Calculated properties

## Na2ReIBr5, sheet
DFT-PBEsol results
remark: doubtful: the cell and its end members may not have kept one structure
enthalpy of mixing from the two-dimensional end members Na2ReI6 and Na2ReBr6 of the same structure type: 1.674 meV per atom